First-principles data

## Sn3PtS2Se6, nanosheet
TPSS results
remark: doubtful: it includes the strain energy of another functional's geometry
mixing energy relative to isostructural Pt2SSe3 and Sn2SSe3 sheets: -12.04 meV atom⁻¹

## SnPtSSe3, nanosheet
DFT-LDA results
remark: doubtful: it includes the strain energy of another functional's geometry
mixing energy relative to isostructural Pt2SSe3 and Sn2SSe3 sheets: -14.13 meV atom⁻¹

## SnPt3S2Se6, nanosheet
PET-OMat-S (machine-learned potential) results
mixing energy relative to isostructural Pt2SSe3 and Sn2SSe3 sheets: -5.696 meV atom⁻¹